Computed values

Crystal	Symmetry	Case	Method	Density of states within about 0.4 eV of the Fermi level [states/eV per atom]
Ta2W3C5	P-6m2	neutral W vacancy (site 2 of 2), 40-atom cell	PBEsol	0.438
Ca3Ir2B	C2/c, No. 15	-	r2SCAN	0.439
TiCo2Ni3Al4	P4mm, No. 99	Pb_Al (site 3 of 4), 1 out of 16	LDA	0.695
Zr5Ge3N	P6_3/mcm, No. 193	-	PBEsol	0.458
dicalcium cuprate (Ca2CuO3)	Immm, No. 71	-	MS-B86bl	0.126
Pt2Si3	P6_3/mmc, No. 194	Rh_Pt, 25% Rh doping	HSE06	0.222
Pd5Ag2	C2/c, No. 15	Pb_Ag, 12.5% Pb doping	PBEsol	1.217
Si11C3	Cm	-	v2-sregTM	0.137